- adsorbed gold cluster of 3 atoms on clean ZrN(100), lowest form found, unreacted with the surface: r2SCAN+rVV10 (remark: this method missed its lab check; the program warned about an electronic state) detachment energy of one atom to an isolated adatom 0.08 eV